First-principles data

## CrMn5Fe2 in I4/mmm, neutral Cr vacancy, 32-atom cell, from the pure elements
r²SCAN+rVV10 results
remark: doubtful: it includes the strain energy of another functional's geometry
defect formation energy: 2.06 eV

## SnSi3 in Pmmn, orthorhombic, neutral silicon antisite on the tin site (Si_Sn), supercell of 32 atoms, under tin-rich conditions
PET-OMat-S (machine-learned potential) results
defect formation energy: -0.30 eV